| Crystal | Space group | Theory | Remark | Result | expt. |
|---|---|---|---|---|---|
| Ba4Ni3O9 | #5 | r²SCAN+U | the magnetic order is undecided | maximum magnetic moment on an individual atom 1.68 Bohr magnetons; μ_0M_s 0.10 T; lowest energy among non-FM spin configurations, referenced to FM 0.0 meV per magnetic atom | - |
| Pr10Si6O20(CN2)N4 | #1 | r2SCAN | - | mass per unit volume 5.59 g cm⁻³; energy relative to competing phases 38 meV/atom | - |
| NiSeO3 | #62 | r2SCAN | - | magnetic moment per atom 0.00 μB/atom | - |
| Ca2Ni5B2 | #166 | r2SCAN | - | mass per unit volume 5.84 g cm⁻³; energy relative to competing phases 13 meV/atom; E_coh 4.75 eV/atom; N(EF) 0.45 per eV per atom | - |
| Cs2MgCrH6 | #164 | r2SCAN | - | E_form -0.27 eV/atom | - |
| Li4Sc2P3Cl | #164 | r2SCAN | - | E_form -1.29 eV/atom | - |
| Fe2(NH3)2S3 | #155 | r2SCAN | - | atomic volume 14.8 Å³/atom | - |
| cubic CsMnF3 | - | r²SCAN+U fit to orders | - | spin-wave bandwidth from exchange constants fitted to magnetic orderings 8 meV; Curie–Weiss temperature ΘCW from exchange parameters fitted to magnetic orderings -88 K; magnon velocity from energy mapping 3.1 km s⁻¹; molecular-field Néel point (fit to ordered spin states) 79 K | CsMnF3 (P63/mmc): Curie-Weiss temperature -91 K |
| ZnMnSe2 | P-4m2 | r2SCAN | - | maximum magnetic moment on an individual atom 4.24 Bohr magnetons; μ_0M_s 0.00 T; lowest energy among non-FM spin configurations, referenced to FM -91 meV per magnetic atom | - |
| Cu2BeS2 | #21 | HSE06 | - | E_form -0.46 eV/atom | - |
| BaLu2O4 | #227 | r²SCANh | - | magnetic moment per atom 0.00 μB/atom | - |
| Y3CuSiS7 | P63 | r²SCANh | - | E_form -1.81 eV/atom | - |
| KSbSe3 | #2 | optB86b-vdW | - | calculated VBM–CBM gap 0.93 eV | - |
| Li2SiTeO6 | #5 | HSE06 | - | calculated VBM–CBM gap 5.40 eV | - |
| Y3Rh | #62 | r2SCAN | - | atomic volume 27.3 Å³/atom | - |
| Rb3P | #176 | r2SCAN | - | E_form -0.27 eV/atom | - |
| Rb2NaLuF6 | #14 | HSE06 | - | magnetic moment per atom 0.00 μB/atom | - |
| LiAuO2 | #131 | r2SCAN | - | E_form -1.02 eV/atom | - |
| CoWN2 | P63/mmc | r2SCAN | - | maximum magnetic moment on an individual atom 2.27 Bohr magnetons; μ_0M_s 0.00 T; lowest energy among non-FM spin configurations, referenced to FM -71 meV per magnetic atom | - |
| Sr2SbTeI5 | C2/m | r²SCAN+rVV10 | - | atomic volume 42.5 Å³/atom | - |
| CoNi3H | #221 | PBEsol | - | E_form 0.02 eV/atom | - |
| Na2CdCl4 | #55 | r²SCAN+rVV10 | - | atomic volume 23.0 Å³/atom | - |
| Bi2O3 | #129 | optB86b-vdW | - | E_exfol 35.0 meV/Å² | - |
| Y3Cu4Si4 | #71 | r2SCAN | - | magnetic moment per atom 0.00 μB/atom | - |